Task: estimate the HSE06 hybrid DFT result for calcium sulfate [I41/a].
Answer: theoretical smallest valence-to-conduction band separation at the same k-point 8.31 eV, D_calc 3.26 g/cm3 and ΔE vs. competing phases 66 meV per atom
In the lab, CaSO4 (Cmcm) shows a density of 2.96 g/cm³ (anhydrous).

Q: What does DFT (PBE) give for lithium yttrium selenide (LiYSe2) [R-3m]?
A: The incompressibility is 41 GPa.

Task: estimate the HSE06 hybrid DFT result for RbLuSe2 [R-3m].
Answer: theoretical energy gap 2.79 eV

Task: estimate the DFT (PBE) result for B3 beryllium telluride.
Answer: magnetization M 0.00 μB/atom